First-principles data

rMS-RPBEl run on tetragonal Sc₂IrAg intermetallic [P4/mmm, #123] finished: density of states within about 0.2 eV of the Fermi level = 0.580 states/eV per atom, mean Fermi velocity = 5.192 10⁵ m/s
PBEsol run on NbO [R-3m], on the lattice of VO finished: density of states within about 0.2 eV of the Fermi level = 0.356 states/eV per atom, mean Fermi velocity = 9.185 10⁵ m/s
HSE06 run on rhombohedral In₄GaSb₃As₂ [R3m, #160] finished: density of states within about 0.2 eV of the Fermi level = 0.020 states/eV per atom
OFR2 run on SrZnSi [I41md] finished: density of states within about 0.2 eV of the Fermi level = 0.474 states/eV per atom
r2SCAN+SOC run on tetragonal Sc₂AuIn intermetallic [P4/mmm, #123] finished: density of states within about 0.2 eV of the Fermi level = 0.670 states/eV per atom
PBEsol run on monoclinic CsAgAsCl₆ [C2, #5] (remark: doubtful: the average over energy may be far from the value at the Fermi level itself, and can even change the other way) finished: density of states within about 0.2 eV of the Fermi level = 0.573 states/eV per atom
HSE06 run on rhombohedral Mo₂CrMn₃ intermetallic [R3̄m, #166], +0.5% biaxial strain in the (0001) plane finished: density of states within about 0.2 eV of the Fermi level = 0.824 states/eV per atom, energy relative to the unstrained cell = -3.146 meV/atom, mean in-plane stress, positive in tension = -2.608 GPa
WC run on tetragonal BaAgAl intermetallic [P4/nmm, #129] finished: density of states within about 0.2 eV of the Fermi level = 0.849 states/eV per atom